Calculated properties

We ran r2SCAN+rVV10 on an O atom (bonded to O, and to Co of the surface; one of 2 alike) of intact adsorbed O3 on clean Co(0001) (θ = 1.19 nm⁻²) (remark: at best metastable, as a reacted form is lower) and found that its bonded O–O distance is 1.39 Å, its r(O_ads–Co_surf) is 1.82 Å and its height h above the top non-H atom of the adsorbate-free slab is 2.0 Å. We ran r2SCAN+rVV10 on an O atom (in HO2; bonded to O, and to C of the surface) of reacted O2 (turned into HO2 (with H from the slab, on C)) on α-cristobalite SiO2(101) with a surface OCH3 density of 4.9 nm⁻² (θ = 0.61 nm⁻²) (remark: other products may be lower) and found that its bonded O–O distance is 1.46 Å, its r(O_ads–C_surf) is 1.40 Å and its height h above the top non-H atom of the adsorbate-free slab is -0.1 Å. When a defect pair of an O self-interstitial and Ga substituting for Al in α-aluminum oxide [No. 167] (charge state +1, C1 symmetry) is calculated with RPBE at r2SCAN's lattice, the O–O bond length at the defect is 1.369 Å.